Within r2SCAN+rVV10, Rb4NaLa2TaO8 (Cmce, no. 64) is found to have a volume of 17.3 Å³ per atom.

The (001) facet of copper manganese sulfide CuMnS2 (Pnma, no. 62) was studied in r²SCAN, where its work function equals 5.45 eV.

the nickel iron telluride NiFe8Te8 (Cmm2, no. 35) was studied in r²SCAN, where its magnetic moment equals 0.00 μB per atom.

Cs2TiP4O13 (P-1, no. 2) was studied in HSE, where its calculated least direct gap equals 4.53 eV, its calculated band gap with spin-orbit coupling equals 4.52 eV, its density equals 3.25 g/cm³ and its energy above competing phases equals -3 meV/atom.

Within r²SCAN, CoGeO4 (I41md) is found to have a largest atomic moment of 0.65 μB, a magnetisation of 0.22 T, a size of the spin polarisation at Fermi level of 100 % and a lead of parallel spins over the best other order of 10.6 meV per magnetic atom.

Within r2SCAN+rVV10, the sodium aluminum telluride NaAlTe2 (R3, no. 146) is found to have a formation energy of -0.72 eV per atom.

the rhodium platinum germanide RhPt5Ge2 (P21/m, no. 11) was studied in r²SCAN, where its density equals 16.84 g/cm³, its energy above competing phases equals 24 meV/atom, its cohesive energy equals 5.53 eV/atom and its states at Fermi level equals 0.70 per eV per atom.

Within band alignment in G0W0 (on r2SCAN's bands), a (100)-oriented HoAsO4 surface (I41/amd, no. 141) (remark: 4f levels left out) is found to have an ionisation energy by G0W0 of 9.89 eV and an electron affinity by G0W0 at the most stable face of 2.66 eV.

Within r²SCAN, the platinum aluminum silicide PtAlSi (F-43m, no. 216) is found to have an energy above competing phases of -34 meV/atom and a cohesive energy of 5.45 eV/atom.

the lead vanadium oxide PbVO3 (P4mm, no. 99) was studied in r2SCAN+rVV10, where its density equals 7.71 g/cm³, its energy above competing phases equals 19 meV/atom and its cohesive energy equals 5.49 eV/atom.

ZrGeSi (Fdd2, no. 43) was studied in r²SCAN, where its shear modulus equals 96 GPa and its Young's modulus equals 230 GPa.

Within r²SCAN, the strontium platinum silicide SrPt2Si2 (P4/nmm, no. 129) is found to have a formation energy of -0.97 eV per atom.

the titanium sulfide Ti4S5 (P63/mmc, no. 194) was studied in r2SCAN+rVV10 (remark: the magnetic order is undecided), where its largest atomic moment equals 0.52 μB, its magnetisation equals 0.00 T, its size of the spin polarisation at Fermi level equals 0.00 % and its lead of parallel spins over the best other order equals -3 meV per magnetic atom.

Within r²SCAN, the (130) facet of scandium zirconium oxide Sc2ZrO4 (Cmcm, no. 63) is found to have a work function of 2.80 eV.

Y3Ni4 intermetallic (Cmcm, no. 63) was studied in r²SCAN, where its magnetic moment equals 0.00 μB per atom.

Within r2SCAN+rVV10, PS (P21/c, no. 14) is found to have a density of 2.18 g/cm³, an energy above competing phases of -6 meV/atom and a cohesive energy of 3.49 eV/atom. Experiment gives PS (α, C2/c) a density of 2.22 g/cm³.